Simulation summary

Crystal; Space group; System; Theory; Remark; Result
TlLuS2; R-3m; -; r2SCAN with spin–orbit coupling; -; intrinsic conductivity normalised by the relaxation time τ at 900 K 0.0030 ×10¹⁸ per Ω m s
SrAl2S4; Fddd; T/K = 600; r²SCAN; -; "lattice thermal conductivity along the a axis within a single 100 nm grain 1.7 W/(m·K); intragrain lattice thermal conductivity along b for a grain size of 100 nm 1.5 W/(m·K); intragrain lattice thermal conductivity along c for a grain size of 100 nm 0.76 W/(m·K)"
Li2CaGeO4; I-42m; -; r²SCAN; signs depend on the cell's orientation; "electro-optic coefficient r63 1.25 pm/V; electro-optic coefficient r41 0.51 pm/V"
ZnNi2WO6; R3; -; r2SCAN+U and HSE06; signs depend on the cell's orientation; "piezo coefficient d11 7.1 pC/N; piezo coefficient d14 -19.4 pC/N; piezo coefficient d15 -44.3 pC/N; piezo coefficient d22 -8.2 pC/N; piezo coefficient d31 -6.2 pC/N; piezo coefficient d33 -11.7 pC/N"